With DFT (r2SCAN), we obtain for Na$_2$K$_2$OCl$_2$ (I4/mmm, tetragonal) an E$_f$ of -1.82 eV/atom.

With PBE+U, we obtain for Cr$_3$Fe$_2$MgO$_8$ (R-3m, rhombohedral) an E$_f$ of -2.23 eV/atom.

Calculations on BeNi$_2$Mn$_2$ (P4/mmm, tetragonal) with r2SCAN+rVV10 yield an E$_f$ of -0.27 eV/atom.

With r2SCAN+U, we obtain for CrSc$_3$O$_6$ (R-3, rhombohedral) an E$_f$ of -3.56 eV/atom.

With optB86b-vdW, we obtain for BaZnSb2 (I4/mmm) an E$_f$ of -0.65 eV/atom.

Calculations on BiCaO$_2$I (P2$_1$/m, monoclinic) with r2SCAN+rVV10 yield an E$_f$ of -2.02 eV/atom.

Calculations on Sc$_3$La$_4$O$_{10}$ (I4/mmm, tetragonal) with DFT (PBE) yield an E$_f$ of -3.28 eV/atom.

With DFT (r2SCAN), we obtain for BeSiN$_2$ (Cmmm, orthorhombic) an E$_f$ of -1.34 eV/atom.

With DFT (r2SCAN), we obtain for Pb$_5$AuCs$_3$ (P6$_3$/mmc, hexagonal) an E$_f$ of -0.21 eV/atom.

With DFT (PBE), we obtain for Cu3SnS4 (I-42m) an E$_f$ of -0.34 eV/atom.

Calculations on CrMnRbTe$_2$ (I-4m2, tetragonal) with DFT (r2SCAN) yield an E$_f$ of -0.76 eV/atom.

Calculations on BeLi$_2$Si (P6$_3$/mmc, hexagonal) with DFT (PBE) yield an E$_f$ of -0.20 eV/atom.

Calculations on TaAgF$_9$ (P1, triclinic) with r2SCAN+rVV10 yield an E$_f$ of -2.27 eV/atom.

With DFT (r2SCAN), we obtain for AlAg$_2$Li (Fm-3m, cubic) an E$_f$ of -0.22 eV/atom.

With r2SCAN0, we obtain for Li2CO3 (Cm) an E$_f$ of -2.03 eV/atom. In the lab, Li2CO3 (C2/c) shows a formation enthalpy of -293.1 kcal/mol (298 K).

With r2SCAN+U, we obtain for SnK$_2$F$_6$ (Fm-3m, cubic) an E$_f$ of -2.96 eV/atom.

With r2SCAN+U, we obtain for CoMn2TeO6 (R3) an E$_f$ of -1.62 eV/atom.

With DFT (r2SCAN), we obtain for LiIn2SbO6 (R3) an E$_f$ of -1.81 eV/atom.

With r2SCAN+U, we obtain for columbite Nb$_2$MnO$_6$ an E$_f$ of -2.86 eV/atom.

Calculations on CuYLi$_2$As$_2$ (P3m1, trigonal) with DFT (r2SCAN) yield an E$_f$ of -1.00 eV/atom.

Calculations on YbLi$_4$As$_2$ (R-3m, rhombohedral) with DFT (PBEsol) yield an E$_f$ of -0.84 eV/atom.

Calculations on Cu$_2$S (Cmcm, orthorhombic) with r2SCAN+rVV10 yield an E$_f$ of -0.19 eV/atom. In the lab, Cu2S (chalcocite, P21/c) shows a formation enthalpy of -79.5 kJ/mol (298.15 K).

Calculations on Ca2Co4GaP3 (P4mm) with DFT (r2SCAN) yield an E$_f$ of -0.73 eV/atom.

Calculations on CuAgS$_4$ (P2/m, monoclinic) with r2SCAN+rVV10 yield an E$_f$ of -0.13 eV/atom.